DFT results

rigid-ion Morse (force field) gives orthorhombic perovskite barium titanate ((001) plane strained biaxially by -0.8%) (remark: doubtful) a strain-induced change in total energy of 1.817 meV/atom and a ⟨σ_∥⟩ (tension positive) of -2.878 GPa.
PBEsol0 gives MgZn5O6 (space group P-3m1) (-3% uniaxial strain along [11-20], other dimensions held) a calculated smallest direct gap of 3.576 eV.
DFT (LDA) predicts that WTi3Si4 (space group Pmm2) (at 4 GPa) has an electronic density of states near the Fermi level (within about 0.2 eV) of 0.504 states/eV per atom.
revPBE+D3(BJ) gives Ga3InSe4 (space group #156) a calculated smallest direct gap of 0.563 eV.